## orthorhombic LaPtAl [Pnma, No. 62], Ir_Pt center, 1-in-8 replacement
r2SCAN+SOC results
remark: doubtful: it includes the strain energy of another functional's geometry
substitution energy: 0.6 eV

## HfTaC2 [R-3m], Nb substituting for Ta, 1 in 7
PET-OMat-S (machine-learned potential) results
substitution energy: 0.3 eV